Calculated properties

Formula; Symmetry; Case; Theory; Remark; Result
interstitial B at the coincidence interface of Pnma NiSi(010) with Ta-terminated WC-type TaN(0001); -; A = 1.42 nm² per solute, coincidence lattice of 5:19 surface meshes, azimuthal rotation 7.4°, TaN strained by 3.5% and -3%; DFT-r2SCAN; "this method missed its lab check; an idealized interface, with no sites tried inside the TaN; the host has moments that may be an artifact; the conductor would break within itself first"; "Rice-Wang ΔW_sep per solute, solute retained on the cleaved TaN surface (< 0 embrittling) -0.09 eV; shift in the work of separation per unit interface area due to segregation, for cleavage leaving the solute on TaN -0.01 J m-2"
gaseous MnCp(CO)(PH3); -; name: carbonyl(cyclopentadienyl)(phosphine)manganese; binary-encounter-Bethe (BEB) theory on G0W0 levels//ωB97X-D3(BJ); "not checked against measurements; a ground state's spin is unsure"; "total EI cross section (8 eV) 0.356 Å²; total EI cross section (10 eV) 1.29 Å²; total EI cross section (12 eV) 2.45 Å²; total EI cross section (15 eV) 4.90 Å²; total EI cross section (20 eV) 10.0 Å²; total EI cross section (30 eV) 17.5 Å²"
Y,H-codoped t-HfO₂ (P42/nmc) with 3.12% Y on the cation sublattice and 1.56% H on the anion sublattice; -; zero external stress, random alloy modelled by one Hf₃₁YO₆₃H SQS; HSE06 on r2SCAN+rVV10 geometries; not checked against measurements; "highest occupied level relative to that of the polar Pca2_1 phase, aligned at the anions 0.05 eV; ΔE_CBM vs polar Pca21 phase (anion alignment) 0.20 eV"
diamond cubic silicon; -; S_Si–Niᵢ, charge 0, atom: S with 1 Ni at 2.17 Å and 3 Si at 2.22 to 2.37 Å, part of the defect; HSE06 ΔSCF on r2SCAN geometries; "such values missed their lab check, which had only other elements; one k-point can split like atoms by about 0.3 eV; less sure, as charge may have moved towards the hole"; S 2p core-level binding energy shift relative to substitutional S on the Si site in charge state 0 -0.12 eV
CuAu-I ordered In₀.₅Ga₀.₅As; -; Pt_Ga center, ordered alloy, ground-state structure in each charge state; DFT-r2SCAN; "the spin is unsure; not checked against measurements"; "P_min (q = +1, EF at VBM), lowest principal value of the elastic dipole tensor Pij (P > 0 for expansion) -5.5 eV; intermediate principal value of the elastic dipole tensor (positive = expansive) for charge state +1, Fermi level at the VBM -4.4 eV; largest principal value of the elastic dipole tensor in charge state +1 with the Fermi level at the VBM (positive for lattice expansion) 8.0 eV"
sapphire (aluminum oxide); -; Y_Al–Zn_Al, most stable geometry for each charge state; DD-r2SCAN; not checked against measurements; relaxation volume in charge state 0 17.8 Å^3
hydroxylated w-ZnO(0001) with a bridging OH coverage of 5.6 nm⁻²; -; intact adsorbed BCl3, surface concentration Γ = 0.92 nm⁻²; r2SCAN on r2SCAN+rVV10 geometries; "the slab has an unscreened polarization field; at best metastable, as a reacted form is lower; a bond of the surface opens"; ΔE_vac relative to the adsorbate-free surface 2.03 eV
B-N bond hydrolysis (aq) of the BN cluster model B(NH₂)₂-NHB(NH₂)₂; -; associative reaction in pure water with 3 more waters included explicitly; ωB97M-V/SMD//B3LYP-D4; this method missed its lab check; ΔG(separated reactants → product complex) at 25 °C -12.0 kJ mol⁻¹
hexagonal gallium nitride; -; Li_Ga–Zn_Ga, charge -1, spin 1, about Cs symmetry, nucleus: Ga with 4 N at 1.92 to 1.95 Å, 1.95 Å from the atom with the most spin; DFT-HSE06; the isotropic part lacks core polarization; "principal value of A(⁶⁹Ga) closest to zero -45.7 MHz; ⁶⁹Ga principal hyperfine coupling constant (second largest in magnitude) -48.8 MHz; largest-magnitude principal value of the ⁶⁹Ga hyperfine tensor -50.0 MHz"
interstitial H near the interface of non-crystalline SiO₂ on β-Ga₂O₃(010); -; host a-SiO₂, depth from interface 2: 0.6 Å, bonded neighbors: 1 O at q = +1, 1 Ga at q = -1; HISS; "one site in one model; shallow levels aren't counted"; "stable charge with the Fermi level at the VBM of β-Ga₂O₃ 1 e; equilibrium charge state for EF at EC of β-Ga₂O₃ -1 e"
α-quartz SiO2(10-10) with 7.6 vicinal silanols per nm², after replacing 0.8 OH per nm² by F; -; 1.31 nm^2 surface supercell; RPBE//r2SCAN+rVV10; -; shift of the vacuum level from the unmodified surface, relative to the potential deep in the slab 0.09 eV
CoCl₂(10-14) surface; -; reaction Co(dmae)* + Cl* → Co vacancy + CoCl(dmae)(g) (dmae = 2-dimethylaminoethoxide) at a top Co atom (originally bonded to 5 Cl), 1.49 nm^2 surface supercell; RPBE//r2SCAN+rVV10; "not checked against measurements; its electronic state is in doubt"; desorption energy of the etching product 0.63 eV
non-crystalline In–Ga–Zn oxide with [In]:[Ga]:[Zn] = 1:3:6; -; O vacancy holding one H (charge +1); DFT-r2SCAN; "not checked against measurements; a learned potential made the glass; without the cell's charged background, about 0.2 eV higher per unit of positive charge; with the core hole its sign may differ; some sites include a lasting rearrangement of the glass"; "initial-state O 1s BE shift (avg. over O within 4 Å of the defect vs. same atoms without it, avg. of 24 sites) 0.10 eV; initial-state O 1s binding energy shift (averaged over O atoms within 4 Å of the defect, relative to the same atoms in the defect-free structure, minimum of 24 sites) -0.07 eV; defect-induced change in the average initial-state 1s binding energy of the same oxygen atoms within 4 Å of the defect (maximum across 24 sites) 0.21 eV"
a free-standing (111) film of 5 cation layers cut from non-polar orthorhombic (Pbcn) Hf0.5Zr0.5O2; -; indexed on a 4.9 × 5.7 × 5.2 Å cell, Hf and Zr in alternate planes, with 1 HF taken up on each face per 48 Å² cell; one-shot HSE06 on r2SCAN+rVV10 orbitals and geometries; "not checked against measurements; it may have no barrier to the lower form; sensitive to the arrangement of H; only metastable; the k-mesh can miss a band edge"; "depth of the valence band maximum below the higher of the two surface vacuum levels 8.43 eV; ionization energy of the surface with the lower vacuum level 8.33 eV; electron affinity χ on the side with the higher vacuum level 2.40 eV; E_vac − E_CBM on the side where the vacuum level is lower 2.30 eV; theoretical bandgap (counting any surface states) 6.03 eV"
bare anatase TiO2(101); -; recoil ejection of O from the surface, one trajectory with 9.947 eV imparted along the outward normal to the topmost atom, O, held to the surface by 2 O-Ti bonds, 1.16 nm² surface cell at 0 K; r2SCAN molecular dynamics; -; restoring force on O at 70.17 fs 0.33 eV/Å
gaseous ZnMe(NC4H8); -; name: methyl(pyrrolidino)zinc; CCSD(T)//ωB97X-D3(BJ); "not checked against measurements; the ion is at best metastable"; "AEA -0.29 eV; VDE of the anion 0.65 eV"
P on Si's site with added H near the interface of nitrided SiO2 on the polar faces of 4H-SiC; -; 5.8 Å from interface 1 into the 4H-SiC, Si-face (0001) 4H-SiC in contact with nitrided SiO₂; DFT-HSE06; one site in one model; net spin moment, q = 0 0.00 μB
non-crystalline In–Ga–Zn oxide with [In]:[Ga]:[Zn] = 1:4:1; -; "O atom (bonded to 1 Ga and 2 Zn; 3.26 Å from the defect) at interstitial H (charge -1; as H on metal; nearest metals Ga at 1.7 Å, Zn at 1.8 Å, Ga at 2.8 Å, Ga at 3.0 Å and Ga at 3.1 Å)"; HSE06 on r2SCAN geometries; "such values missed their lab check; a learned potential made the glass; usually not the lowest form at this charge"; ¹⁷O quadrupolar coupling constant C_Q 4.75 MHz
amorphous In-Ga oxide (In:Ga = 1:5); -; O atom (bonded to 1 In and 2 Ga at 1.83 to 2.12 Å) (the lower in coupling of 2 such), defect-free, quenched sample 7; r2SCAN with semicore states; "such values missed their lab check; a learned potential made the glass"; ¹⁷O quadrupolar coupling constant C_Q 5.18 MHz
vapor-phase conversion of RhH(CO)₄ to Rh(CH₃C(O)O)(CO)₄ by protonolysis with CH₃C(O)OH (byproduct H₂); -; -; ωB97X-D3(BJ); -; "length of the reacting Rh–H bond in the first reactant 1.58 angstrom; MBO of the reacting Rh–H bond in reactant 1 0.78; Hirshfeld partial charge on the Rh atom of the first reactant 0.16 e; R_H–O (reacting bond in reactant 2) 0.97 angstrom; Mayer bond order (MBO) of the reactive H–O bond in the second reactant 0.95"
Ru; P63/mmc; cleavage through a sheet of Rh on Ru sites in the (0001) plane, 3.95 Rh per nm² or 1 per 4 primitive cells of the plane, neutral cell, cut between atomic planes 2.13 Å apart; r2SCAN+rVV10 on r2SCAN geometries; not checked against measurements; ideal work of separation to form two relaxed surfaces 6.32 J m-2
reaction in which water breaks the Si-H bond of aqueous SiH(OH)₂-H; -; associative reaction in pure water with 3 more waters included explicitly; ωB97M-V/SMD//B3LYP-D4; this method missed its lab check; "ΔGRC relative to isolated reactants (T = 25 °C) 12.7 kJ mol⁻¹; ΔG(INT) vs. separated reactants (adduct, 25 °C) 80.8 kJ mol⁻¹; free energy of the second transition state (Si–H bond breaking and hydrogen transfer) with respect to the isolated reactants at 25 °C 103.5 kJ mol⁻¹; ΔG(separated reactants → product complex) at 25 °C -79.4 kJ mol⁻¹"
amorphous In-Ga oxide (In:Ga = 1:1); -; O atom (neighbours Ga at 1.87 Å (which has 4 O), Ga at 2.00 Å (5 O), In at 2.11 Å (4 O), In at 2.56 Å (5 O)), defect-free, quenched sample 5, 1 eV broadening, energy scale calibrated to ZnO's measured peak; LAK with a full core hole on r2SCAN geometries; "such values missed their lab check; a learned potential made the glass"; "oxygen K-edge photoabsorption onset (defined by σ reaching 0.25 Mb) 531.59 eV; O K-edge absorption centroid position in the 528–548 eV window 538.59 eV; X-ray absorption peak energy Ep (O K edge, 1st of 2 peaks) 534.3 eV; hν at the 2nd of 2 O K-edge absorption maxima 539.0 eV"
reaction Zr(CH3)2(Cp)* → Zr(CH3)(Cp)* + CH3* on Si-terminated ZrSi2(021) (axes c < a < b); -; -; rev-vdW-DF2; -; "Zr-C bond length in the transition state (breaking bond) 3.04 angstrom; rigid-slab imaginary frequency at the first-order saddle point, given as a positive number 89 cm⁻¹; transition-state net Bader charge of the adsorbate -0.09 e; ΔZPE‡ (forward) 0.04 eV"